Crystal	System	Theory	net atomic charge of Se from Bader analysis, defect charge state 0 [e]
galena (lead sulphide)	S-site Se	r²SCAN+rVV10	-0.96